{"formula": "ordered In0.5Al0.5As", "sg": "#38", "xc": "MACE-MPA-0 (machine-learned potential)", "incompressibility [GPa]": 72}
{"formula": "In2GaPAs2", "sg": "#44", "xc": "DFT-PBE", "incompressibility [GPa]": 55}
{"formula": "ordered NiGe0.5Si0.5", "sg": "#31", "xc": "SevenNet-l3i5 (machine-learned potential)", "incompressibility [GPa]": 158}
{"formula": "LiPbAs", "sg": "#131", "xc": "PET-MAD-S 1.6 (machine-learned potential)", "incompressibility [GPa]": 35}
{"formula": "WRu2Co", "sg": "P4/mmm", "xc": "DFT-PBE", "incompressibility [GPa]": 299}
{"formula": "2H-CuScO2", "xc": "MACE-MPA-0 (machine-learned potential)", "incompressibility [GPa]": 139}
{"formula": "PbSi4C5", "sg": "#119", "xc": "GFN1-xTB (tight binding)", "incompressibility [GPa]": 183}
{"formula": "ZrTi2N3", "sg": "#65", "xc": "PET-OMat-S (machine-learned potential)", "incompressibility [GPa]": 246}